Calculated properties

Calculations on Ga_Al in α-alumina (space group No. 167) (charge -1, spin 1/2, about C3 symmetry, nucleus: O with 3 Al at 1.81 to 1.92 Å, 2.26 Å from the atom with the most spin, mean of 3 alike) with PBEsol on HSE06 geometries (remark: this charge is never the stable one) yield an isotropic ¹⁷O hyperfine constant A_iso of -53.3 MHz, a ¹⁷O dipolar hyperfine coupling T (A∥ = a_iso + 2T) of -5.17 MHz, a quadrupolar coupling constant χ of oxygen-17 of 2.14 MHz and a ∫(ρ↑ − ρ↓) dV over the atom's Voronoi cell of 0.040 electrons.
With PBEsol on HSE06 geometries, we obtain for a vacancy of Ga next to a vacancy of O in InGaZnO4 (space group P2/m) (Ga and Zn ordered in rows, charge 0, spin 1/2, on the O site with 2 Ga and 2 Zn at a mean 1.99 Å, about C1 symmetry, nucleus: O with 2 Ga at 1.88 to 2.17 Å and 2 Zn at 1.99 to 2.00 Å, 2.55 Å from the atom with the most spin) an isotropic ¹⁷O hyperfine constant A_iso of -11.6 MHz, a ¹⁷O dipolar hyperfine coupling T (A∥ = a_iso + 2T) of -12.4 MHz and a ∫(ρ↑ − ρ↓) dV over the atom's Voronoi cell of 0.074 electrons.
With r²SCAN on HSE06 geometries, we obtain for Al_Ti in rutile titanium dioxide (space group No. 136) (charge 0, spin 1/2, about C1 symmetry, nucleus: O with 3 Ti at 1.90 to 2.02 Å, 2.77 Å from the atom with the most spin, mean of 2 alike) (remark: in a test radical the isotropic part was over 25% off the all-electron value) an isotropic ¹⁷O hyperfine constant A_iso of -6.09 MHz and a ¹⁷O dipolar hyperfine coupling T (A∥ = a_iso + 2T) of -5.14 MHz.
Calculations on the O_i–Al_Ga center in beta-gallium oxide (space group No. 12) (charge +1, spin 1/2, on the Ga site with 6 O at a mean 2.00 Å, about C1 symmetry, nucleus: O with 3 Ga at 1.84 to 1.94 Å, 2.61 Å from the atom with the most spin) with r²SCAN on HSE06 geometries (remark: in a test radical the isotropic part was over 25% off the all-electron value) yield an isotropic ¹⁷O hyperfine constant A_iso of -8.61 MHz and a ¹⁷O dipolar hyperfine coupling T (A∥ = a_iso + 2T) of -5.84 MHz.
Calculations on N_i in monoclinic zirconia (space group No. 14) (charge -2, spin 1/2, about C1 symmetry, nucleus: O with 3 Zr at 2.04 to 2.15 Å, 2.51 Å from the atom with the most spin) with DD-PBE0 on HSE06 geometries (remark: this charge is never the stable one) yield an isotropic ¹⁷O hyperfine constant A_iso of -12.0 MHz, a ¹⁷O dipolar hyperfine coupling T (A∥ = a_iso + 2T) of -7.42 MHz and a ∫(ρ↑ − ρ↓) dV over the atom's Voronoi cell of 0.043 electrons.
With hybrid DFT (HSE06), we obtain for Ca_In in bixbyite indium oxide (space group No. 206) (charge +1, spin 1, on the In site with 6 O at a mean 2.18 Å, about Ci symmetry, nucleus: O with 4 In at 2.14 to 2.32 Å, 2.68 Å from the atom with the most spin, mean of 2 alike) (remark: a lower, rearranged state exists) an isotropic ¹⁷O hyperfine constant A_iso of -7.87 MHz, a ¹⁷O dipolar hyperfine coupling T (A∥ = a_iso + 2T) of -10.3 MHz, a quadrupolar coupling constant χ of oxygen-17 of -1.85 MHz, a nuclear quadrupole coupling asymmetry η of 0.40, a ∫(ρ↑ − ρ↓) dV over the atom's Voronoi cell of 0.119 electrons and a PAW-sphere s spin population of the atom of 0.003 electrons.
Calculations on C_i in m-hafnium oxide (charge -1, spin 1/2, about C1 symmetry, nucleus: O with 4 Hf at 2.15 to 2.27 Å, 2.68 Å from the atom with the most spin) with r²SCAN on HSE06 geometries (remark: this charge is never the stable one; in a test radical the isotropic part was over 25% off the all-electron value) yield an isotropic ¹⁷O hyperfine constant A_iso of -29.5 MHz and a ¹⁷O dipolar hyperfine coupling T (A∥ = a_iso + 2T) of -7.23 MHz.
With DD-PBE0 on HSE06 geometries, we obtain for Cr_Si in quartz (silica) (space group No. 154) (charge 0, spin 1, about C2 symmetry, nucleus: O with 2 Si at 1.61 to 1.62 Å, 3.53 Å from the atom with the most spin, mean of 2 alike) an isotropic ¹⁷O hyperfine constant A_iso of -0.42 MHz, a ¹⁷O dipolar hyperfine coupling T (A∥ = a_iso + 2T) of -0.28 MHz, a quadrupolar coupling constant χ of oxygen-17 of -5.51 MHz and a ∫(ρ↑ − ρ↓) dV over the atom's Voronoi cell of 0.001 electrons.
Calculations on Ga_Hf in ordered Hf0.5Zr0.5O2 (space group No. 7) (polar orthorhombic phase, Hf and Zr in alternate (001) planes, charge 0, spin 1/2, about C1 symmetry, nucleus: O with 1 Ga at 2.03 Å, 1 Hf at 2.36 Å and 1 Zr at 2.36 Å, with the most spin) with r²SCAN on HSE06 geometries (remark: a lower, rearranged state exists; in a test radical the isotropic part was over 25% off the all-electron value) yield an isotropic ¹⁷O hyperfine constant A_iso of -92.4 MHz and a ¹⁷O dipolar hyperfine coupling T (A∥ = a_iso + 2T) of -112 MHz.
With hybrid DFT (HSE06), we obtain for C_O in magnesium oxide (MgO) (space group No. 225) (charge +3, spin 1/2, about Cs symmetry, nucleus: O with 1 C at 1.43 Å and 5 Mg at 2.11 to 2.41 Å, 1.43 Å from the atom with the most spin, mean of 2 alike) (remark: this charge is never the stable one) an isotropic ¹⁷O hyperfine constant A_iso of -14.7 MHz, a ¹⁷O dipolar hyperfine coupling T (A∥ = a_iso + 2T) of -18.1 MHz, a quadrupolar coupling constant χ of oxygen-17 of -8.28 MHz, a nuclear quadrupole coupling asymmetry η of 0.33, a ∫(ρ↑ − ρ↓) dV over the atom's Voronoi cell of 0.099 electrons and a PAW-sphere s spin population of the atom of 0.002 electrons.
Calculations on O on As's site next to a vacancy of Ga in zinc-blende GaAs (space group F-43m) (charge 0, spin 1, about Cs symmetry, nucleus: O with 3 Ga at 2.00 Å, part of the defect, 4.43 Å from the atom with the most spin) with r²SCAN on HSE06 geometries (remark: in a test radical the isotropic part was over 25% off the all-electron value) yield an isotropic ¹⁷O hyperfine constant A_iso of -0.19 MHz and a ¹⁷O dipolar hyperfine coupling T (A∥ = a_iso + 2T) of 0.15 MHz.
Calculations on the V_O–V_O center in wurtzite zinc oxide (charge +1, spin 1/2, about C1 symmetry, nucleus: O with 4 Zn at 1.93 to 2.00 Å, 3.8 Å from the atom with the most spin) with r²SCAN on HSE06 geometries (remark: this charge is never the stable one; in a test radical the isotropic part was over 25% off the all-electron value) yield an isotropic ¹⁷O hyperfine constant A_iso of -17.2 MHz and a ¹⁷O dipolar hyperfine coupling T (A∥ = a_iso + 2T) of -3.76 MHz.
With r²SCAN on HSE06 geometries, we obtain for the H_i–V_O center in hexagonal lanthanum oxide (space group No. 164) (charge -2, spin 3/2, on the O site with 4 La at a mean 2.39 Å, about C3v symmetry, nucleus: O with 4 La at 2.33 to 2.43 Å, 4.65 Å from the atom with the most spin, mean of 6 alike) (remark: the ground state is unsure; in a test radical the isotropic part was over 25% off the all-electron value) an isotropic ¹⁷O hyperfine constant A_iso of -0.97 MHz and a ¹⁷O dipolar hyperfine coupling T (A∥ = a_iso + 2T) of -0.63 MHz.
Calculations on interstitial H in α-quartz GeO2 (space group P3121) (charge 0, spin 1/2, about C1 symmetry, nucleus: O with 1 H at 0.98 Å and 1 Ge at 1.78 Å, 2.24 Å from the atom with the most spin) with DD-PBE0 on HSE06 geometries (remark: this charge is never the stable one) yield an isotropic ¹⁷O hyperfine constant A_iso of -222 MHz, a ¹⁷O dipolar hyperfine coupling T (A∥ = a_iso + 2T) of -12.9 MHz, a quadrupolar coupling constant χ of oxygen-17 of 7.33 MHz and a ∫(ρ↑ − ρ↓) dV over the atom's Voronoi cell of 0.109 electrons.